Simulation summary

At the HSE level, TaNiRhZn (I-4m2) shows a theoretical VBM–CBM gap of 0.0 eV.